Simulation summary

Q: What does r2SCAN+rVV10 with HSE06 band edges give for orthorhombic Ba3Sb2O in No. 55?
A: The p-type pinning energy E_pin(p) − E_VBM is -0.09 eV and the n-type doping limit below the CBM is -0.34 eV.

Task: estimate the r2SCAN+rVV10 with HSE06 band edges result for ScI3 in R-3 (remark: only lower bounds).
Answer: p-type pinning energy E_pin(p) − E_VBM 0.04 eV and n-type doping limit below the CBM -0.70 eV

Task: estimate the r2SCAN+rVV10 with HSE06 band edges result for hexagonal CsCdBr3 (cesium cadmium bromide) in No. 194 (remark: only lower bounds).
Answer: p-type pinning energy E_pin(p) − E_VBM 0.03 eV and n-type doping limit below the CBM 0.85 eV

Task: estimate the r2SCAN+rVV10 with HSE06 band edges result for orthorhombic ordered Mg0.5Cd0.5Te in No. 26.
Answer: p-type pinning energy E_pin(p) − E_VBM -0.01 eV and n-type doping limit below the CBM 0.09 eV